In₂Al₄N₃P₃ (Cm, monoclinic) by r2SCAN+D4 -> electronic density of states near the Fermi level (within about 0.4 eV) 0.082 states/eV per atom
KInSbH (R3m, rhombohedral) by MS-PBEl (remark: doubtful: it includes the strain energy of another functional's geometry) -> ΔEf -0.27 eV/atom